DFT results

1. indium(I) chloride (I-42m, tetragonal): r2SCAN+rVV10 formation energy per atom -0.98 eV/atom [experimental value: InCl (cubic, P213): formation enthalpy = -0.9649 eV/atom (298 K)]
2. NiPtZn2 (P4/mmm, tetragonal): DFT-r2SCAN formation energy per atom -0.42 eV/atom
3. Ni2SiP (Pbca, orthorhombic), (010) facet: the study of adsorption in HSE06 (starting from r2SCAN's structures) E_ads(Cl) from HSE06 -0.50 eV, ΔE_ads(OH) at the HSE06 level -0.49 eV, HSE06 adsorption energy of Cl relative to that of OH -0.01 eV
4. Ba3GeO5 (P4/ncc, tetragonal), (101) facet: the study of adsorption in HSE06+D4 (starting from r2SCAN's structures) (remark: at this coverage) H adsorption energy (HSE06+D4) -0.30 eV
5. LaPd2Pb (Fm-3m), (110) surface: DFT-r2SCAN γ_surf 0.65 J m⁻²
6. BaPtSn (P213, cubic): DFT-r2SCAN formation energy per atom -0.96 eV/atom
7. Hf3SnO8 (P-1, triclinic): DFT-r2SCAN volume 11.6 Å3/atom
8. alpha-bismuth(III) oxide (P21/c, monoclinic): DFT-r2SCAN weighted surface energy of the Wulff shape 0.37 J m⁻², area fraction of the dominant facet family in the Wulff shape 28 %, flatness of the equilibrium crystal shape 1.18, elongation of the Wulff shape 1.29, degree of sphericity of the equilibrium crystal habit 0.89, E_form (5 nm NP) -1.232 eV/atom
9. Y3O3(BO3) (Cmc21, orthorhombic): DFT-r2SCAN total magnetic moment per atom 0.00 μB per atom
10. IrPd21Ge8Te6 (Cm, monoclinic), (001) facet: the study of adsorption in BEEF-vdW (on RPBE's structures) BEEF-vdW error estimate for E_ads(H) 0.30 eV, BEEF-vdW error estimate for E_ads(S) 0.13 eV, σ_BEEF-vdW(ΔE_ads(H) − ΔE_ads(S)) 0.20 eV
11. NiSO4 (Cmcm), (011) surface: r2SCAN+U γ_surf 0.66 J m⁻²
12. LiSr4BiTe3 (P-3m1): DFT-HSE06 computed minimum direct band gap 2.11 eV, computed band gap with SOC 0.68 eV
13. MgPd5Si (P4/mmm, tetragonal), (001) facet: DFT-r2SCAN (remark: on the MgPd side of (001), nearest to Pd) r2SCAN H2* dissociation barrier 0.20 eV, H2 dissociation TS energy (r2SCAN) -0.24 eV, adsorption energy ΔE_ads of H2 dissociated into neighboring fragments, calculated with r2SCAN -0.56 eV
14. Th5Sn2As4N4 (R-3m, rhombohedral): r2SCAN+rVV10 volume 22.2 Å3/atom
15. LaZnPO (P4/nmm, tetragonal): r2SCAN+rVV10 density 5.84 g/cm³, signed distance to the hull of all other phases (positive above) -113 meV/atom, E_coh 5.19 eV/atom
16. Ba6Sr4V6O25 (P3, trigonal), (0001) facet: DFT-r2SCAN (remark: may be polar) γ_surf 0.54 J m⁻²